pristine W(110), surface W atom (bonded to H and 10 W, and to S of the adsorbate; 0.1 Å above the adsorbate-free surface's top heavy atom) beside reacted MeSH (split into CH3S (on W) and H (on W)), coverage 0.88 × 10¹⁴ cm⁻²
functional: r²SCAN+rVV10
remark: other products may be lower
W-H bond distance: 2.03 Å
shortest W–W bond length: 2.70 Å
upper end of the W–W bond-length range: 3.20 Å
W–S(ads) bond length: 2.45 Å